First-principles data

Within HSE06, ScHf₄Rh₅(110) surface [P4/mmm] (9.2 Å film) is found to have a work function Φ of 4.08 eV.